* MnAg3Se4 (100) (No. 121), slab thickness = 5.8 Å: PBEsol net magnetization 0.2 μB per atom
* TiMnAl2 (110) (No. 123), slab thickness = 3.9 Å: r2SCAN net magnetization 1.2 μB per atom
* CoNi2Al2, (001) film, about 7 Å thick (on the ordered crystal's own axes), with Ag for the outermost Ni: r2SCAN net magnetization 0.1 μB per atom
* Ti2CoPd (P4/mmm): PBEsol net magnetization 0.1 μB per atom